ReSnSe<sub>2</sub>Te<sub>2</sub> [#6], at 3 GPa by rev-vdW-DF2 -> electronic DOS in a window of about ±0.2 eV centered on the Fermi energy 0.443 states/eV per atom
Al<sub>4</sub>Co [#12], at 10 GPa by LDA -> mean atomic volume 12.9 A^3/atom
ordered AlSe<sub>0.5</sub>S<sub>0.5</sub> [#187] by LDA -> direction-averaged hole mass m<sub>h</sub> (harmonic mean) 0.478 m_0
InAlAsBi [R3m] by WC -> lowest Γ-point phonon frequency excluding acoustic modes (imaginary reported as negative) 35.87 cm-1
2H-tungsten(IV) sulfide by rev-vdW-DF2 -> C<sub>33</sub> 52.10 GPa, C<sub>44</sub> 17.42 GPa, polycrystalline Poisson's ratio ν (Hill average) 0.207
SnSiGe2 [R3m] by WC (remark: doubtful) -> electronic DOS in a window of about ±0.2 eV centered on the Fermi energy 0.055 states/eV per atom
ordered Ga<sub>0.5</sub>Al<sub>0.5</sub>N [#156] by r²SCAN -> direction-averaged hole mass m<sub>h</sub> (harmonic mean) 0.637 m_0
Ni<sub>3</sub>Nd<sub>2</sub>LuSi<sub>6</sub> [#65] by GGA-PBE -> a-axis lattice constant 5.307 Å, length of lattice vector b 19.55 Å, c-axis length 7.925 Å
BaCuO<sub>2</sub> (barium cuprate) [#65] by MACE-MPA-0 (machine-learned potential) -> mean atomic volume 16.0 A^3/atom
CrKSe<sub>2</sub> [#166], +1% biaxial strain in the (0001) plane by MACE-MPA-0 (machine-learned potential) -> elastic strain energy 1.434 meV/atom, average of the two in-plane principal stresses (tension taken as positive) 0.950 GPa
YScInN3 [P3m1] by LDA (remark: without LO-TO splitting) -> highest-frequency Γ mode without LO–TO splitting 599 cm-1
SnTi<sub>2</sub>Sr<sub>3</sub>O<sub>9</sub> [#164] by mBJ -> direction-averaged hole mass m<sub>h</sub> (harmonic mean) 1.371 m_0
AuAgTe [#63], -3% uniaxial strain along [001] by GGA-PBEsol (remark: without LO-TO splitting) -> highest-frequency Γ mode without LO–TO splitting 190 cm-1
Al<sub>2</sub>YLaO<sub>6</sub> [#155], +1.2% biaxial strain in the (0001) plane by GGA-PBEsol -> mean atomic volume 10.6 A^3/atom
BiLiI<sub>4</sub> [#74], -1% biaxial strain in the (001) plane by HSE06@PBE -> calculated lowest direct bandgap 2.685 eV
Ti<sub>2</sub>PbBaO<sub>6</sub> [#225], at 4 GPa by GLLB-SC -> calculated electronic band gap 3.44 eV
ordered Ge<sub>0.5</sub>Sn<sub>0.5</sub>Se<sub>2</sub> [#74] by r²SCAN -> mean atomic volume 25.3 A^3/atom
Al2CS [R3m] by GGA-PBEsol -> lowest Γ-point phonon frequency excluding acoustic modes (imaginary reported as negative) 145.8 cm-1
LuAl3O6 [R3] by GGA-PBEsol (remark: doubtful) -> direction-averaged hole mass m<sub>h</sub> (harmonic mean) 2.198 m_0
ordered Zr<sub>0.25</sub>Ti<sub>0.75</sub>Si [#6], -1% biaxial strain in the (001) plane by r²SCAN -> longest Ti bond length in the first coordination shell 2.857 Å, strain perpendicular to the (001) plane 0.870 %
ordered PdGe<sub>0.25</sub>Si<sub>0.75</sub> [#6], -3% biaxial strain in the (010) plane, other dimensions held by SevenNet-l3i5 (machine-learned potential) -> elastic strain energy 30.20 meV/atom, average of the two in-plane principal stresses (tension taken as positive) -11.14 GPa
In<sub>3</sub>Lu [#221] by MACE-MPA-0 (machine-learned potential) -> isotropic aggregate V<sub>P</sub> 3.250 km/s, isotropic aggregate V<sub>S</sub> 1.801 km/s, Debye temperature (elastic) 206.3 K [experimental value: Debye temperature 151 K (single crystal, Grüneisen-Bloch fit to resistivity)]
HgCd<sub>2</sub>S<sub>2</sub>Se [#156], at 0.5 GPa by GGA-PBE -> calculated electronic band gap 0.17 eV
NiMgH<sub>2</sub> [#123] by r²SCAN+rVV10 -> electronic DOS in a window of about ±0.2 eV centered on the Fermi energy 0.167 states/eV per atom, average electron speed at the Fermi level 8.107 10⁵ m/s
PtCo [#221] by EAM (force field) (remark: doubtful: the cell is unstable against strain in DFT) -> incompressibility 233 GPa
tetragonal BaCaSn$_2$O$_6$ [P4/mmm, no. 123] by GGA-PBEsol -> conduction-band effective mass 0.19 m_0
RbBa4Sb3O [I4/mcm] by HSEsol -> calculated lowest direct bandgap 1.664 eV
ReSeS (rhenium selenide sulfide), freestanding sheet, on the lattice of TaSeS by GGA-PBEsol -> calculated electronic band gap 0.00 eV
ZnSnSe<sub>2</sub> [#187] by LDA (remark: doubtful: it includes the strain energy of another functional's geometry) -> formation energy from the elements -0.31 eV/atom
Al<sub>4</sub>NPAs<sub>2</sub> [#160] by r²SCAN (remark: doubtful: the gap is so narrow that the bands may be inverted) -> conduction-band effective mass 0.14 m_0
ZrWSe<sub>4</sub> [#31] by PET-OMat-S (machine-learned potential) (remark: doubtful: it includes the strain energy of another functional's geometry) -> formation energy from the elements -0.75 eV/atom
InTlTe<sub>5</sub> [#5] by PBE0 -> calculated electronic band gap 1.24 eV